First-principles data

DFT (r2SCAN) predicts that a (100) slab of AcGe3 in I4/mmm, #139 has a work function of 3.93 eV. DFT (r2SCAN) gives a (11-22) slab of Nb3Mo2Si3C in P63/mcm, #193 a work function of 4.32 eV. r2SCAN+rVV10 gives the (0001) surface of Bi13Te12Se4Cl8 in R-3m a work function of 6.94 eV. DFT (r2SCAN) gives a (011) slab of Ca5Au2Pb4 in Pbam, #55 a work function of 3.16 eV. DFT (r2SCAN) predicts that a (110) slab of ScPt7 in Fm-3m, #225 has a work function of 4.97 eV. r2SCAN+rVV10 predicts that a (0001) slab of RbY3S4 in R-3m, #166 has a work function of 2.13 eV. DFT (r2SCAN) predicts that the (10-10) surface of NiIr2O6 in P321 has a work function of 6.11 eV. r2SCAN+rVV10 predicts that a (0001) slab of CoSn-type RhPb has a work function of 4.20 eV. DFT (r2SCAN) predicts that a (110) slab of LiCuAl in Imma, #74 has a work function of 4.07 eV. DFT (r2SCAN) gives a (010) slab of ordered Ta0.2Nb0.8C in Immm, #71 a work function of 3.61 eV. DFT-PBEsol predicts that the (001) surface of MgPd5Te in P4/mmm has a work function of 4.88 eV. DFT (r2SCAN) predicts that a (11-20) slab of La5CSb3 in P63/mcm, #193 has a work function of 3.41 eV. DFT (r2SCAN) gives a (01-15) slab of Mg2Cu3Ga in R-3m, #166 a work function of 4.09 eV. r2SCAN+rVV10 gives a (001) slab of Li2Ru4Ga3 in I4/mmm, #139 a work function of 3.05 eV. DFT (r2SCAN) gives a (013) slab of FeIrSi in Pnma, #62 a work function of 4.77 eV. DFT (r2SCAN) predicts that the (100) surface of rock-salt HfC in Fm-3m has a work function of 4.16 eV. When it is measured, the work function is 3.26 eV (single crystal, (100) face, emitter tip, from Fowler-Nordheim slope and energy distribution, field emission). DFT (r2SCAN) gives the (0001) surface of Y3Si2 in R-3 a work function of 2.98 eV. r2SCAN+rVV10 predicts that the (010) surface of Ni23Ge6Se4 in C222 (no spin) has a work function of 4.54 eV. DFT (r2SCAN) predicts that a (201) slab of Hf2Sn in C2/m, #12 has a work function of 3.62 eV. DFT (r2SCAN) predicts that the (105) surface of LuCo2B2 in I4/mmm (no spin) has a work function of 3.43 eV. DFT (r2SCAN) predicts that a (101) slab of Ba4Sm2Cu5TaO14 in P4/mbm, #127 has a work function of 4.23 eV. DFT (r2SCAN) gives a (101) slab of PdSn2 in Cmce, #64 a work function of 4.42 eV. DFT (r2SCAN) gives a (001) slab of Ti4WGe5Sb5 in P4/nmm, #129 a work function of 4.85 eV. DFT (r2SCAN) gives a (100) slab of BaLa4Si3 in I4/mcm, #140 a work function of 2.26 eV. DFT (r2SCAN) predicts that a (01-15) slab of Hf4Ge2N3 in P-3m1, #164 has a work function of 3.70 eV. DFT (r2SCAN) gives a (131) slab of PrPdGa2 in Cmcm, #63 a work function of 3.61 eV. r2SCAN+rVV10 gives a (001) slab of TiPd7I in P-1, #2 a work function of 5.30 eV. DFT (r2SCAN) predicts that a (001) slab of VB2 in C2/m, #12 has a work function of 6.51 eV. As measured, VB2 (P6/mmm) has a work function of 3.88 eV (probably effective work function, type uncertain, thermionic emission). DFT (r2SCAN) gives a (103) slab of Y2Pd5Si2 in P4/mmm, #123 a work function of 3.98 eV. DFT (r2SCAN) gives a (101) slab of Cr2RhO6 in P42/mnm, #136 a work function of 6.63 eV. DFT (r2SCAN) predicts that a (101) slab of Mg3Cu2 in P42/mnm, #136 has a work function of 3.80 eV. DFT (r2SCAN) predicts that a (0001) slab of CoTa3Se6 in P6322, #182 has a work function of 4.42 eV.